Computed values

Compound  Space group  Case  Theory  Remark  E<sub>surf</sub> [J/m²]
trigonal F<sub>6</sub>Mn<sub>2</sub>Sn(11-20) surface  #162  film thickness 5.5 Å  r2SCAN+rVV10  doubtful: it includes the strain energy of another functional's geometry  0.40
tetragonal AgZr<sub>5</sub>(101) surface  #123  film thickness 12.2 Å  MEAM (force field)  -  2.11